Computed values

the gas-phase ligand exchange GaH2F + BH3 → GaH3 + BH2F by ωB97X-D3(BJ) => Ga-H bond length in the first product (bond formed by the reaction) 1.57 Å, MBO(Ga–H) for the new bond in the first product 0.96, partial atomic charge (Hirshfeld) on Ga in product 1 0.40 e, length of the newly formed B–F bond in the second product 1.32 Å, Mayer bond index for the B-F bond formed in the second product 1.21, Hirshfeld charge on B in the second product 0.26 e